Calculated properties

Ir substituting for W in amorphous W36Si14N50, mean over sites | DFT-r2SCAN (remark: not checked against measurements; a learned potential made the glass; some hops don't start from their lowest state; some hops end in hardly any well; only 2 sites gave a value; sites were chosen for an easy hop of the host's atom) | relative activation energy for vacancy hopping vs W (barrier difference less binding) -0.08 eV